- amorphous InGaZnO4 (cooled at 270 K/ps), In atom (bonded to 6 O at 2.12 to 2.38 Å), defect-free, quenched sample 6: r2SCAN (remark: such values missed their lab check, which had only other elements; a learned potential made the glass) C_Q (e²qQ/h) of ¹¹⁵In -222 MHz, electric field gradient asymmetry parameter 0.69